Computed values

Q: What does r²SCAN give for a (111) slab of AuGa2 (thickness ≈ 7 Å, In substituted for the outermost Ga)?
A: The work function is 4.0 eV.

Task: estimate the LDA result for the (001) surface of GaSb (Pa-3) (11.3 Å film) (remark: doubtful: it includes the strain energy of another functional's geometry).
Answer: surface formation energy 0.5 J m⁻²

Q: What does RPBE give for a neutral vacant K site (Va_K) in K2NbO6Ta (No. 225) (cell size N_atoms = 40) (remark: doubtful)?
A: The total magnetization of the cell is 0.258 Bohr magnetons and the highest spin moment of any atom is 0.011 Bohr magnetons.

Q: What does GGA-PBEsol give for a (010) film of CoFe (about 10 Å thick ({110} on the underlying cubic axes))?
A: The work function is 5.1 eV.